DFT results

r2SCAN+U+rVV10 predicts that CdMnSnCl₆ (P3̄1c) has an electrons per atom (filled shells, Cd 4d) of 10, a band centre from the valence band top (filled shells, Cd 4d) of -7.73 eV, an electrons per atom (filled shells, Mn 3d) of 5.2, a band centre from the valence band top (filled shells, Mn 3d) of -3.22 eV, an electrons per atom (filled shells, Sn 5s) of 2.0 and a band centre from the valence band top (filled shells, Sn 5s) of -4.61 eV.
r²SCAN predicts that ascharite (Mg₂[B₂O₄(OH)](OH)) has an electrons per atom (filled shells, H 1s) of 0.3, a band centre from the valence band top (filled shells, H 1s) of -5.65 eV, an electrons per atom (filled shells, B 2p) of 1.1, a band centre from the valence band top (filled shells, B 2p) of -4.45 eV, an electrons per atom (filled shells, O 2p) of 5.1 and a band centre from the valence band top (filled shells, O 2p) of -2.54 eV.